Computed values

reaction Ru(chd)(CO)3* → Ru(chd)(CO)2* + CO* on Ru(10-15) precovered with 5.9 NH per nm², 1.69 nm² cell, chd: 1,3-cyclohexadiene / harmonic transition-state theory on r2SCAN+rVV10//rev-vdW-DF2 (remark: the same calculation in rev-vdW-DF2 missed its lab check on clean surfaces' barriers; the layer rearranges into a higher form than its reference, and a lower one may exist; an adsorbed state may be short-lived; the search may have missed a lower arrangement of the layer; may be too fast, as any rise to the separated fragments isn't counted) / log10 k_fwd (s⁻¹) at 200 °C 11.5 / log10 k_fwd (s⁻¹) at 300 °C 11.9 / log10 k_fwd (s⁻¹) at 400 °C 12.1
surface reaction CH₃CH₂I_ads → CH₂CH₂I_ads + H_ads on Mo(110) with 10.7 × 10¹⁴ cm⁻² of preadsorbed F, A = 1.12 nm² / harmonic transition-state theory on RPBE//rev-vdW-DF2 (remark: the layer has a lower arrangement that the search missed; the barrier may be too high, as the path starts above the reactants' lowest state; the layer rearranges into a higher form than its reference, and a lower one may exist) / log10 k_fwd (s⁻¹) at 200 °C -0.8 / log10 k_fwd (s⁻¹) at 300 °C 1.4 / log10 k_fwd (s⁻¹) at 400 °C 3.0